Computed values

[Boltzmann equation in PET-MAD, on a structure that the potential relaxed and DFT didn't, with Ca's mass set to 173] Ba2CaAl2O6 [R-3m], temperature: 600, mass of: Ca, mass: 173.0: coherence fraction κC/κL at 600 K (MLIP, BTE, one element's mass changed) = 47.00 %, 4ph share of the total scattering rate of heat-carrying phonons at 600 K (phonon BTE with an ML potential, mass substitution on one element) = 14.0 %, mean free path Λ50 at which the normalized cumulative κ_lat reaches 0.5 (BTE with an ML potential, one element's mass modified, T = 600 K) = 8.4 nm, a-axis phonon thermal conductivity κph at T = 600 K (Boltzmann transport, machine-learned force field, one element's mass artificially changed) = 1.22 W/mK, MLIP-based phonon thermal conductivity in the b direction at 600 K from Boltzmann transport theory with one element's mass artificially altered = 1.22 W/mK, c-axis lattice thermal conductivity κl at T = 600 K from Boltzmann transport with a machine-learning force field (MLFF) and a modified mass for one atomic species = 1.08 W/mK